Computed values

- (100) Ir5Pt surface (space group Cmmm, #65), 5.8 Å film: DFT-HSE06 mean density of states in a window of roughly ±0.2 eV centred on E_F 0.992 states/eV per atom